Simulation summary

* Mo2IrNiSi2 (F-43m): optPBE-vdW (remark: doubtful: it includes the strain energy of another functional's geometry) formation enthalpy -0.04 eV/atom
* Nb2ZrSe4Te2 (P-3m1): PBEsol+DMFT largest long-lived d-shell local moment in the paramagnetic state 0.247 μ_B, largest instantaneous d-shell magnetic moment 1.754 μ_B, ratio of the quasiparticle effective mass to the band mass 1.172